1. ferroelectric orthorhombic hafnium oxide, N substitutional on O paired with interstitial H (N(O)–Hᵢ), charge -1, spin 1/2, on the O site with 3 Hf at a mean 2.10 Å, about C1 symmetry, nucleus: Hf with 7 O at 2.06 to 2.22 Å, 3.54 Å from the atom with the most spin: hybrid DFT (HSE06) (remark: hardly checked against measurements for such a metal; this charge is never the stable one; the electron may be partly the host's own; the orbital term is left out, and may be large; the isotropic part lacks core polarization) A_iso(¹⁷⁷Hf) 30.5 MHz, ¹⁷⁷Hf dipolar HFC A_dip (A∥ = A_iso + 2A_dip) -0.95 MHz